Computed values

- monoclinic ZnSnAl4O8 (C2/m): PBEsol unit-cell edge length a 10.09 angstrom, lattice constant b 6.019 angstrom, lattice parameter c 5.810 angstrom, crystallographic density D_x 4.705 g/cc, average nearest-neighbor distance 1.894 angstrom, β (conventional cell) 122.8 deg
- Al4PAsSb2 (Cm): PET-OMAD-S (machine-learned potential) lowest Γ-point phonon frequency excluding acoustic modes (imaginary reported as negative) 52.33 1/cm
- trigonal LiAg (P3m1), uniaxial strain ∥ [11-20]: +3%: WC (remark: doubtful) elastic strain energy 0.178 meV atom⁻¹
- trigonal ordered In0.5Al0.5N (P3m1): PBE (remark: doubtful) static dielectric constant 11.2
- cubic BeFe5O8 (F-43m): r2SCAN magnetization M 1.00 μB/atom
- rhombohedral CoIr (R-3m): PBEsol (remark: not the ground state; doubtful) density of electronic states g(E) within roughly 0.2 eV on either side of the Fermi level 1.371 states/eV per atom, spin polarization P close to the Fermi level -6.47 %, ρ × λ (directional average) 4.168 10⁻¹⁶ Ω m², in-plane ρ_0 × λ (⊥ c) 4.093 10⁻¹⁶ Ω m², ρλ product along [001] 4.325 10⁻¹⁶ Ω m²
- NiO8Cl2, two-dimensional crystal, biaxial in-plane strain ε = +1%: PBEsol+U ionization potential (IP) 8.33 eV
- In5Al2PAs6 (Imm2), -0.5% biaxial strain in the (001) plane: PBEsol volume 26.1 Å³ per atom
- cubic LiMg2Pt (Fm-3m): r2SCAN volume 16.3 Å³ per atom
- tetragonal ordered Hf0.25Zr0.75O2 (P-42m): HSE06 calculated minimum direct energy gap 5.919 eV
- orthorhombic Co3NiB2 (Fmm2), uniaxial strain ∥ [010]: +0.75%: PBE first-shell Co bond distance (max.) 2.682 angstrom, mean strain normal to the load axis -0.253 %
- SnPtS4, two-dimensional crystal, biaxial in-plane strain ε = +2%: PBE calculated minimum direct energy gap 1.732 eV